DFT results

Crystal & System & Theory & Remark & Isotropic hyperfine interaction constant of the ¹⁷O nucleus [MHz] & ¹⁷O hyperfine tensor eigenvalue closest to zero [MHz] & ¹⁷O HFC tensor principal value of intermediate magnitude [MHz] & Principal ¹⁷O hyperfine coupling constant of largest magnitude [MHz] \\
\hline
amorphous InGaZnO4 & O atom (neighbours Zn at 1.94 Å (which has 3 O), Ga at 1.97 Å (5 O), Zn at 2.10 Å (5 O), In at 2.20 Å (6 O); 3.04 Å from the defect) at an O vacancy with one H 3.5 Å away (charge 0; as H on metal; the missing O was bonded to 1 In, 1 Ga and 2 Zn; the metals nearest to the vacant site are Zn at 1.6 Å, Ga at 2.1 Å, Zn at 2.2 Å, Zn at 2.2 Å and Zn at 3.6 Å) & HSE06 on r2SCAN geometries & not checked against measurements; a learned potential made the glass; this form is never the stable one in HSE06 & -13.1 & -7.1 & -7.3 & -24.9 \\
non-crystalline In-Ga oxide of metal composition In:Ga = 1:1 & O atom (neighbours Ga at 1.86 Å (which has 4 O), Ga at 1.93 Å (4 O), In at 2.15 Å (5 O); 2.95 Å from the defect) at an O vacancy with one H 3.2 Å away (charge 0; as H on metal; the missing O was bonded to 1 In and 2 Ga; the metals nearest to the vacant site are In at 1.6 Å, Ga at 2.0 Å, Ga at 2.7 Å, Ga at 3.5 Å and In at 3.7 Å) & HSE06 on r2SCAN geometries & not checked against measurements; a learned potential made the glass; this form is never the stable one in HSE06 & -43.9 & -32.8 & -33.2 & -65.6 \\
non-crystalline Ga-Zn oxide of metal composition Ga:Zn = 1:1 & O atom (neighbours Ga at 1.79 Å (which has 4 O), Zn at 1.96 Å (4 O), Zn at 1.98 Å (3 O); 2.68 Å from the defect) at an O vacancy holding one H (charge 0; as H on metal; the missing O was bonded to 1 Ga and 3 Zn; nearest metals Zn at 1.9 Å, Zn at 2.1 Å, Ga at 2.1 Å, Zn at 3.0 Å and Ga at 3.3 Å) & DFT (r2SCAN) & not checked against measurements; a learned potential made the glass; the structure isn't a minimum in HSE06; it may ionize in a larger cell; this form is never the stable one in HSE06 & -39.1 & -34.8 & -35.4 & -47.0 \\
non-crystalline Ga-Zn oxide of metal composition Ga:Zn = 2:1 & O atom (neighbours Ga at 1.80 Å (which has 4 O), Ga at 1.94 Å (5 O), Ga at 1.97 Å (3 O); 2.9 Å from the defect) at an O vacancy with one H 3.0 Å away (charge 0; as H on metal; the missing O was bonded to 2 Ga and 2 Zn; the metals nearest to the vacant site are Ga at 1.9 Å, Zn at 2.1 Å, Ga at 2.1 Å, Zn at 3.2 Å and Ga at 3.2 Å) & HSE06 on r2SCAN geometries & not checked against measurements; a learned potential made the glass; this form is never the stable one in HSE06 & -32.7 & -22.9 & -23.1 & -52.2 \\
non-crystalline In-Zn oxide of metal composition In:Zn = 1:5 & O atom (neighbours Zn at 1.81 Å (which has 3 O), Zn at 1.91 Å (4 O), Zn at 1.95 Å (4 O); 3.3 Å from the defect) at an O vacancy with one H 2.0 Å away (charge 0; as H on metal; the missing O was bonded to 4 Zn; the metals nearest to the vacant site are Zn at 1.9 Å, Zn at 1.9 Å, Zn at 2.3 Å, Zn at 2.4 Å and Zn at 3.4 Å) & LAK on r2SCAN geometries & not checked against measurements; a learned potential made the glass; it may ionize in a larger cell; this form is never the stable one in HSE06 & -21.3 & -15.9 & -16.0 & -32.0 \\
amorphous In-Ga oxide (In:Ga = 1:5) & O atom (neighbours Ga at 1.85 Å (which has 4 O), Ga at 1.88 Å (3 O), Ga at 1.90 Å (5 O); 2.54 Å from the defect) at an O vacancy holding one H (charge 0; as H on metal; the missing O was bonded to 4 Ga; nearest metals Ga at 1.9 Å, Ga at 2.1 Å, Ga at 2.5 Å, Ga at 2.5 Å and Ga at 2.6 Å) & LAK on r2SCAN geometries & not checked against measurements; a learned potential made the glass; it may ionize in a larger cell; this form is never the stable one in HSE06 & -86.0 & -79.0 & -79.0 & -101 \\
amorphous In-Ga-Zn-O (In:Ga:Zn = 1:3:6) & O atom (neighbours Zn at 1.90 Å (which has 3 O), Zn at 1.93 Å (3 O), Zn at 1.99 Å (4 O), Zn at 2.08 Å (4 O); H at 2.29 Å; 1.85 Å from the defect) at an O vacancy with one H 4.0 Å away (charge 0; as H on metal; the missing O was bonded to 1 Ga and 3 Zn; the metals nearest to the vacant site are Zn at 1.6 Å, Zn at 1.7 Å, Zn at 1.8 Å, Zn at 3.5 Å and Zn at 3.5 Å) & DFT (r2SCAN) & not checked against measurements; a learned potential made the glass; this form is never the stable one in HSE06 & -43.9 & -23.5 & -23.7 & -84.6 \\
amorphous In-Ga-Zn-O (In:Ga:Zn = 2:1:1) & O atom (neighbours Zn at 2.04 Å (which has 4 O), Zn at 2.10 Å (4 O), In at 2.15 Å (5 O), In at 2.16 Å (5 O); 3.14 Å from the defect) at an O vacancy with one H 2.0 Å away (charge 0; as H on metal; the missing O was bonded to 2 In and 2 Zn; the metals nearest to the vacant site are In at 2.1 Å, In at 2.2 Å, Zn at 2.2 Å, Zn at 2.4 Å and Zn at 3.4 Å) & DFT (r2SCAN) & not checked against measurements; a learned potential made the glass; it may ionize in a larger cell; this form is never the stable one in HSE06 & -60.0 & -52.3 & -52.4 & -75.4 \\